m-hafnium dioxide, Li replacing Hf (LiHf), charge -3, no free-carrier scattering, 1e20 defects/cm³, averaged over directions by HSE06 (partly with r2SCAN force constants) + T-matrix and Boltzmann transport (remark: the same calculation in r2SCAN missed its lab check on dopants that give free carriers; the defect's scattering is probably a little low; the host's anharmonic force constants fit less well than usual; rough, as an atom is too loosely held to be harmonic) => κ_ph at 300 K for a 20 nm phonon-boundary scattering length 4.31 W/mK, κ_ph at 300 K for a 100 nm phonon-boundary scattering length 6.07 W/mK, κ_ph at 300 K for a 1000 nm phonon-boundary scattering length 8.17 W/mK